{"compound": "Ca3SbP", "space_group": "Pnma, No. 62", "system": "at 600 kelvin", "method": "r²SCAN+rVV10", "third- to second-order force ratio F_3/F_2 in percent at classical thermal displacements": 27, "100 × τ_4ph⁻¹/τ_total⁻¹ for heat-carrying modes": 23, "tunnelling contribution as a percentage of thermal conductivity": 37}
{"compound": "Sr2TbCu2GaO7", "space_group": "Ima2, No. 46", "system": "at 300 kelvin", "method": "r²SCAN", "third- to second-order force ratio F_3/F_2 in percent at classical thermal displacements": 19, "100 × τ_4ph⁻¹/τ_total⁻¹ for heat-carrying modes": 8, "tunnelling contribution as a percentage of thermal conductivity": 19}
{"compound": "Ni2Sc2O7", "space_group": "Fd-3m", "system": "at 300 K", "method": "r²SCAN+U", "third- to second-order force ratio F_3/F_2 in percent at classical thermal displacements": 12, "100 × τ_4ph⁻¹/τ_total⁻¹ for heat-carrying modes": 7, "tunnelling contribution as a percentage of thermal conductivity": 7}
{"compound": "Cu2FeSiS4", "space_group": "I-42m", "system": "at 300 K", "method": "r²SCAN", "third- to second-order force ratio F_3/F_2 in percent at classical thermal displacements": 20, "100 × τ_4ph⁻¹/τ_total⁻¹ for heat-carrying modes": 14, "tunnelling contribution as a percentage of thermal conductivity": 2}